Crystal  Space group  System  Functional  Adsorption energy of whole H2 in r2SCAN [eV]
(010)-oriented Ag2CdGeTeSe3 surface  Cm  -  r2SCAN meta-GGA  -0.07
(112)-oriented BaMg6Zn2 surface  P4/mmm  -  r2SCAN meta-GGA  -0.06
(112)-oriented UMoSi surface  Pnma  -  r2SCAN meta-GGA  -0.67
(001)-oriented Ce2Ni5C3 surface  P4/mbm  -  r2SCAN meta-GGA  -0.17
(100)-oriented BaGaAlTe4 surface  P4/nbm  -  r2SCAN meta-GGA  -0.09
(010)-oriented Er2Cu3In5 surface  Cmc2_1  -  r2SCAN meta-GGA  -0.12
Zr2Tc  Cmcm  (001) surface  r2SCAN meta-GGA  -0.21
(001)-oriented ErAgSb2 surface  P4/nmm  -  r2SCAN meta-GGA  -0.29
(001)-oriented Sr2Fe2Ge2N surface  C2/m  -  r2SCAN meta-GGA  -0.11
(210)-oriented zinc-blende ZnS surface  -  -  r2SCAN meta-GGA  -0.10
(01-111)-oriented CaSn3Te4 surface  R-3m  -  r2SCAN meta-GGA  -0.11
(100)-oriented Cu2BeGeTe4 surface  I-4  -  r2SCAN meta-GGA  -0.28
(0001)-oriented Hf6Al7 surface  R-3m  -  r2SCAN meta-GGA  -0.41
(131)-oriented YGe3 surface  Cmcm  -  r2SCAN meta-GGA  -0.21
(210)-oriented WFeB surface  Pnma  -  r2SCAN meta-GGA  -0.60
(110)-oriented chalcopyrite MgSiAs2 surface  I-42d  -  r2SCAN meta-GGA  -0.12
(010)-oriented ScTa2C3 surface  Immm  -  r2SCAN meta-GGA  -0.16
(010)-oriented Ba3Cd2Sn3 surface  Cmcm  -  r2SCAN meta-GGA  -0.07
(100)-oriented GeIrO4 surface  Cmmm  -  r2SCAN meta-GGA  -0.13
(110)-oriented RbTmW2O8 surface  C2/c  -  r2SCAN meta-GGA  -0.10
(100)-oriented BaBi2Nb2O9 surface  Cmc2_1  -  r2SCAN meta-GGA  -0.13
Zr5Sb3N  P63/mcm  (10-10) surface  r2SCAN meta-GGA  -0.24
(10-110)-oriented Sc5SeS4 surface  R-3m  -  r2SCAN meta-GGA  -0.11
(102)-oriented Mg2CdZnS4 surface  I-42m  -  r2SCAN meta-GGA  -0.15